Simulation summary

r2SCAN run on anatase hafnium dioxide (remark: doubtful: it includes the strain energy of another functional's geometry) finished: ΔE vs. fluorite phase = -67.10 meV atom⁻¹